Calculated properties

crystal  space group  theory  formation energy [eV/atom]
Ni9RhIr2  No. 12  r2SCAN meta-GGA  0.01
RbRuO3  No. 194  r2SCAN meta-GGA  -1.37
Ca3La2Sb4  No. 164  r2SCAN+rVV10  -1.18
InAlSiS4  No. 82  r2SCAN meta-GGA  -0.87